Calculated properties

* ZrTaNbMoS8 (space group Pmm2): optB86b-vdW (remark: doubtful: it includes the strain energy of another functional's geometry) mixing energy relative to ZrTa2MoS8 and ZrNb2MoS8 in the Pmm2 structure 2.080 meV atom⁻¹